Computed values

Calculations on GaAl4P2As3 (I-4m2) with LDA yield a polycrystalline transverse sound velocity of 3.574 km s⁻¹ and a Debye temperature Θ<sub>D</sub> from the average sound velocity of 426.4 K.